Q: What does DFT (PBEsol) give for the ordered Mg0.8Zn0.2O(110) surface [C2/m] (8.5 Å thick film)?
A: The surface energy is 2.4 J/m².